Computed values

LAK on r2SCAN geometries run on amorphous 1:4:1 indium-gallium-zinc oxide, O atom (bonded to 3 Ga and 1 Zn at 1.90 to 2.10 Å), defect-free, quenched sample 8 (remark: such values missed their lab check; a learned potential made the glass; the sign means little, as η is near 1) finished: ¹⁷O C_Q = -3.04 MHz
LAK on r2SCAN geometries run on amorphous In-Ga-O with In:Ga = 1:5, O atom (bonded to 1 In and 2 Ga; 3.28 Å from the defect) at an O vacancy (charge +2; the missing O was bonded to 3 Ga; nearest metals Ga at 1.4 Å, Ga at 2.2 Å, Ga at 2.4 Å, Ga at 3.4 Å and Ga at 3.5 Å) (remark: such values missed their lab check; a learned potential made the glass; the structure isn't a minimum in HSE06; includes a lasting rearrangement of the glass) finished: ¹⁷O C_Q = 5.48 MHz
HSE06 on r2SCAN geometries run on amorphous 3:2:1 indium-gallium-zinc oxide, O atom (bonded to 1 In and 2 Ga; 3.02 Å from the defect) at an O vacancy (charge 0; the missing O was bonded to 1 In and 2 Ga; nearest metals In at 1.7 Å, Ga at 1.8 Å, Ga at 2.6 Å, Ga at 3.1 Å and In at 3.8 Å) (remark: such values missed their lab check; a learned potential made the glass) finished: ¹⁷O C_Q = 5.93 MHz
HSE06 on r2SCAN geometries run on amorphous 1:3:2 indium-gallium-zinc oxide, O atom (bonded to 1 In, 1 Ga and 1 Zn; 3.79 Å from the defect) at an O vacancy with one H 2.5 Å away (charge -1; as H on metal; the missing O was bonded to 2 In, 1 Ga and 1 Zn; the metals nearest to the vacant site are In at 1.8 Å, In at 1.9 Å, Ga at 2.3 Å, Zn at 2.5 Å and Zn at 3.7 Å) (remark: such values missed their lab check; a learned potential made the glass; metals trap two of the electrons, and in HSE06 such forms are almost never as stable as charge +1) finished: ¹⁷O C_Q = 4.14 MHz